a search for hops corrected in HSE06 (with a learned potential, which alone relaxed some or all structures) predicts that the titanium tin oxide Ti3SnO8 (space group Pmma) (ion: O, by: vacancy, directions: 1) (remark: here with no correction for the supercell's size) has an O vacancy migration barrier along the lowest-energy path (HSE06) of 0.05 eV.
r2SCAN meta-GGA gives Fe6AlGe (space group Pmmn) a largest site-resolved magnetic moment of 2.72 Bohr magnetons, a magnetisation μ_0M of 1.79 T, a magnitude of the spin polarization at the Fermi level of 39 % and a magnetic energy difference ΔE = E_other − E_FM (lowest-energy other order) of 25 meV per magnetic atom.
r²SCAN+rVV10 predicts that Hf3Ge2As4 (space group Pnma) has a net magnetic moment μ of 0.00 Bohr magnetons per atom.
r2SCAN meta-GGA gives a (0001) slab of lanthanum platinum phosphide LaPtP (space group P-6m2) a surface energy σ of 1.47 J/m².